When monoclinic HgCd₃SeS₃ (space group Pm, no. 6) is calculated with DFT (PBE), the mean distance from Se to its 4 nearest neighbours is 2.660 Å and the mean distance from S to its 4 nearest neighbours is 2.582 Å.